Simulation summary

| compound | symmetry | system | method | remark | result |
|---|---|---|---|---|---|
| CHCCCHC* dissociation to CHCC* and CHC* on the silicon-terminated (021) surface of C49-phase TiSi2 (a < c < b setting) | - | - | r2SCAN+rVV10//rev-vdW-DF2 | not checked against measurements; the surface itself rearranges | ΔrE for separately adsorbed species 0.20 eV |
| AsGeSe | Pnna, no. 52 | H_{Se} center | DD-RSH-CAM | a charge may not be stable; this method missed its lab check on levels | E_ZPL (electron capture, initial charge +1) 1.29 eV; dFC (electron capture, initial charge state +1) 0.73 eV; avg. phonon energy (e⁻ capture at q = +1) 12 meV; S (Huang–Rhys, lower bound) for e⁻ capture at q = +1 63.4; classical ΔEb for nonradiative electron capture at charge +1 0.11 eV; Eem (radiative e⁻ capture, initial charge +1) 0.56 eV |
| polar orthorhombic (Pca21) ZrO2 with Ba on 6.25% of the cation sites and W on 6.25% of the cation sites | - | stress-free, one quasi-random Zr28Ba2W2O64 cell, single domain, axis 1 the long one and 3 along the polarization as counted from fluorite | r2SCAN | not checked against measurements; the polar phase is strongly distorted | piezoelectric coefficient e31 -5.11 C/m2; piezoelectric coefficient e32 -2.90 C/m2; piezoelectric coefficient e15 -0.50 C/m2; piezoelectric coefficient e24 1.82 C/m2 |
| OOH adsorbed on the Cu (111) facet | - | - | optB88-vdW//rev-vdW-DF2 | the same calculation in rev-vdW-DF2 missed its lab check | formation energy relative to H2O(g) and H2(g) 3.04 eV |
| GaN(10-10) slab with 3.0 HF per nm² adsorbed on its originally bare surface | - | 0.99 nm² cell | r2SCAN+rVV10 | from a provisional projection | mean H-N ICOHP for added H bonded to 1 N -8.70 eV; mean ICOBI per H–N bond, added H with 1 N neighbors 0.85 |
| α-quartz SiO2 | P3221 | vacancy of Si next to interstitial H, charge 0, spin 1/2, about C1 symmetry, nucleus: Si with 4 O at 1.59 to 1.71 Å, 2.46 Å from the atom with the most spin | PBEsol on HSE06 geometries | - | local spin population from Voronoi analysis 0.006 electrons |
| gas-phase reaction Bi(NMe2) → Bi + NMe2 | - | - | a collision-limit estimate on r2SCAN-D4//PBE0-D3(BJ) | not checked against measurements; a ground state's spin is unsure | log10 of the upper-bound first-order rate constant (s⁻¹) in the high-pressure limit at 200 °C 1.5; log10 of the upper-bound first-order rate constant (s⁻¹) in the high-pressure limit at 300 °C 4.0; log10 of the upper-bound first-order rate constant (s⁻¹) in the high-pressure limit at 400 °C 5.7 |
| adsorbed Ti(CH3)2Cl2 + adsorbed H → adsorbed Ti(CH3)Cl2 + adsorbed CH4 on Al-terminated Al3Ti(110) | - | - | rev-vdW-DF2 | - | length of the breaking Ti-C bond in the transition state 2.33 Å; length of the forming C-H bond in the transition state 1.53 Å; magnitude of the imaginary vibrational wavenumber at the saddle point, slab kept rigid 848 1/cm; Q_ads^TS (Bader, net) -1.64 e; zero-point vibrational energy correction to the forward reaction barrier 0.00 eV |